First-principles data

Calculations on V3Ni2 (I4/mmm) (+2% uniaxial strain along [001]) with r2SCAN+rVV10 yield a density of states within about 0.2 eV of the Fermi energy of 0.846 states/eV per atom, an E(ε) − E(0) of 4.569 meV per atom and a stress along the uniaxial loading direction (positive for tension) of 6.119 GPa.

Calculations on SbGa2NAs2 (Imm2) with PBEsol yield a density of states within about 0.2 eV of the Fermi energy of 0.314 states/eV per atom.

With LDA, we obtain for Cr3Si-type Nb3Si (-0.5% uniaxial strain along [110]) a density of states within about 0.2 eV of the Fermi energy of 1.283 states/eV per atom, an E(ε) − E(0) of 0.253 meV per atom and a stress along the uniaxial loading direction (positive for tension) of -1.109 GPa.

With PBEsol, we obtain for C40 TaGe2 (at 15 GPa) a density of states within about 0.2 eV of the Fermi energy of 0.361 states/eV per atom.

With r2SCAN+SOC, we obtain for HfTiAg4Al2 (P-6m2) (on the lattice of HfTiPd4Al2) a density of states within about 0.2 eV of the Fermi energy of 0.504 states/eV per atom.

Calculations on Ti2WAl3 (R-3m) with PBEsol yield a density of states within about 0.2 eV of the Fermi energy of 0.752 states/eV per atom, a GH of 97.59 GPa, an isotropic Young's modulus in the Voigt–Reuss–Hill (VRH) scheme of 239.0 GPa, an elastic constant C11 of 258.1 GPa, an elastic constant C12 of 78.21 GPa and an elastic constant C13 of 84.66 GPa.

Calculations on Co2TiSi2 (I4/mmm) (on the lattice of Co2HfSi2) with HISS+SOC yield a density of states within about 0.2 eV of the Fermi energy of 0.335 states/eV per atom.

Calculations on Sr2PdPtSn6 (Amm2) with optB88-vdW yield a density of states within about 0.2 eV of the Fermi energy of 0.368 states/eV per atom.

With r2SCAN, we obtain for L10 VIr (P4/mmm) (+1.8% shear strain between [110] and [001]) a density of states within about 0.2 eV of the Fermi energy of 1.033 states/eV per atom, a mean magnitude of the group velocity on the Fermi surface of 4.562 10⁵ m/s, an E(ε) − E(0) of 2.240 meV per atom and a σ_shear of 2.891 GPa.

Calculations on Co2RuAl3 (P4/mmm) with AM05 yield a density of states within about 0.2 eV of the Fermi energy of 0.465 states/eV per atom.

Calculations on CaYSbS (R3m) with PBEsol yield a density of states within about 0.2 eV of the Fermi energy of 0.158 states/eV per atom, a mean magnitude of the group velocity on the Fermi surface of 4.418 10⁵ m/s, a GH of 34.41 GPa, an isotropic Young's modulus in the Voigt–Reuss–Hill (VRH) scheme of 85.65 GPa, an elastic constant C11 of 93.22 GPa and an elastic constant C12 of 30.63 GPa.

With PBEsol, we obtain for AuSnBi (F-43m) (remark: doubtful) a density of states within about 0.2 eV of the Fermi energy of 0.376 states/eV per atom.